Simulation summary

a-InGaZnO$_{4}$ at a low density of 5.24 g/cm³, O atom (bonded to 3 In and 1 Zn; 3.58 Å from the defect) at interstitial H (charge -1; as H on metal; nearest metals In at 1.8 Å, In at 2.9 Å, Zn at 3.3 Å, In at 3.4 Å and Zn at 3.5 Å)
functional: HSE06 on r2SCAN geometries
remark: such values missed their lab check; a learned potential made the glass; usually not the lowest form at this charge
C_Q(¹⁷O): 3.19 MHz